Relaxed structures from a DFT study of Ni on Sn's site in SnO2 (P42/mnm)

They can include metastable forms, forms that only their symmetry keeps from distorting, and reference structures, such as a clean host or a free molecule. Many lattices were held, and may come from another functional. Learned potentials proposed many of the starting structures, and made any amorphous part.

A supercell with the defect (1 Ni, 80 O and 39 Sn atoms, charge +1, net moment 3 μB), relaxed in HSE06:
120
Lattice="9.5191 -4.7596 -6.4013 -4.7596 -9.5191 6.4013 -9.5191 4.7596 -6.4013" pbc="T T T"
O 0.882 -0.878 -11.321
Sn 0 0 -9.672
O 1.442 -3.256 -9.616
O -1.477 -1.471 -9.617
O -3.281 1.43 -9.618
O -3.838 -5.722 -7.977
O -0.929 -3.838 -8.002
O 3.822 -3.835 -8.011
Sn -2.381 -2.365 -7.99
Sn 2.376 -2.353 -8.008
O -3.848 -0.919 -7.999
O 0.913 -0.908 -8.031
O -5.691 0.943 -8.006
O -3.313 -8.087 -6.401
O -1.456 -6.221 -6.401
O 3.297 -6.219 -6.401
Sn -4.768 -4.751 -6.401
Sn 0.016 -4.74 -6.401
Sn 4.728 -4.748 -6.401
O -3.302 -3.303 -6.401
O 1.457 -3.279 -6.401
O 6.192 -3.31 -6.401
O -6.219 -1.461 -6.401
O -1.453 -1.453 -6.401
Sn -4.782 0.015 -6.401
Sn 0 0 -6.401
O -3.3 1.448 -6.401
O -8.056 1.45 -6.401
O -5.644 -8.642 -4.92
O -0.929 -8.592 -4.818
O 3.84 -8.606 -4.797
Sn -7.118 -7.178 -4.823
Sn 2.38 -7.139 -4.798
O -3.838 -5.722 -4.825
O 0.919 -5.673 -4.797
O 5.689 -5.686 -4.818
O -5.687 -3.853 -4.797
O -0.929 -3.838 -4.801
O 3.823 -3.835 -4.791
Sn -7.139 -2.38 -4.8
Sn -2.381 -2.365 -4.813
Sn 2.376 -2.353 -4.795
O -8.591 -0.906 -4.797
O -3.848 -0.919 -4.803
O 0.913 -0.908 -4.772
O -5.692 0.943 -4.797
Sn -7.161 2.418 -4.823
Sn 7.067 -7.198 -4.742
Sn -2.307 -7.08 -4.742
O -1.479 -10.949 -3.217
Sn 4.74 -9.556 -3.194
Sn 0.008 -9.527 -3.195
O 1.453 -8.059 -3.202
O 6.195 -8.098 -3.156
O -3.283 -8.049 -3.215
O -6.202 -6.263 -3.215
O -1.435 -6.181 -3.156
O 3.306 -6.22 -3.202
Sn -9.512 -4.768 -3.206
Sn -4.779 -4.796 -3.208
Sn 4.752 -4.751 -3.195
Sn 0.02 -4.723 -3.193
O -8.066 -3.299 -3.199
O -3.324 -3.338 -3.245
O 1.442 -3.256 -3.187
O -6.213 -1.46 -3.199
O -1.477 -1.47 -3.186
O -10.954 -1.421 -3.245
Sn -9.5 0.037 -3.208
Sn -4.767 0.008 -3.206
O -3.281 1.43 -3.184
Sn 0 0 -3.13
Sn -2.453 -2.438 -1.659
Sn -11.826 -2.32 -1.66
Sn 2.401 -11.937 -1.578
O 0.932 -10.462 -1.605
O -5.673 -8.611 -1.63
O -0.912 -8.6 -1.598
O 3.832 -8.613 -1.605
Sn -7.136 -7.165 -1.606
Sn -2.378 -7.153 -1.588
Sn 2.38 -7.139 -1.601
O -8.583 -5.684 -1.61
O -3.83 -5.681 -1.601
O 0.928 -5.666 -1.604
O -10.448 -3.832 -1.584
O -5.679 -3.846 -1.605
O -0.921 -3.796 -1.576
Sn -7.139 -2.38 -1.603
Sn 2.358 -2.341 -1.579
O -8.6 -0.913 -1.604
O -3.83 -0.926 -1.583
O 0.883 -0.878 -1.481
O -1.46 -10.967 0
O 3.296 -10.969 0
Sn 0.022 -9.534 0
O -3.307 -8.065 0
O 1.459 -8.058 0
O -10.953 -6.208 0
O -6.217 -6.24 0
O -1.457 -6.215 0
Sn -9.488 -4.771 0
Sn -4.775 -4.779 0
Sn 0.009 -4.768 0
O -8.057 -3.3 0
O -3.303 -3.298 0
O -1.446 -1.432 0
Ni 0 0 0
O 0.932 -10.462 1.605
O -5.673 -8.611 1.629
O -0.912 -8.6 1.598
Sn -7.136 -7.165 1.606
Sn -2.378 -7.153 1.588
O -8.582 -5.684 1.61
O -3.83 -5.681 1.601
O -0.922 -3.797 1.576
O -1.479 -10.949 3.217
O -3.283 -8.048 3.215
O -6.201 -6.263 3.215
O -5.645 -8.643 4.921
